| Formula | Symmetry | System | Theory | Remark | Initial slope dρ_H/dB of the ordinary Hall resistivity for B ∥ a at 295 K (negative if electron-like) [×10⁻¹⁰ m³/C] | low-field ordinary RH (295 K, H ∥ c) [×10⁻¹⁰ m³/C] | Directional mean of the ordinary Hall coefficient for ωcτ ≪ 1 at 295 K (RH < 0 for electrons) [×10⁻¹⁰ m³/C] |
|---|---|---|---|---|---|---|---|
| Al3B2Ru4 | P4/mmm | r2SCAN structure | r²SCAN + Boltzmann transport with a constant mean free path | this method missed its lab check; the mean Hall coefficient's sign depends on the scattering that is assumed; the bands' parts of the mean Hall coefficient nearly cancel, so unequal scattering could change even its sign; so anisotropic that a polycrystal's value can lie far from the mean | 3.30 | -7.92 | -0.441 |